DFT results

Sc3URe8 (P3m1) was studied in LDA (remark: doubtful: it includes the strain energy of another functional's geometry), where its energy of mixing from URe2 and ScRe2 in the P63/mmc structure equals 45.54 meV/atom.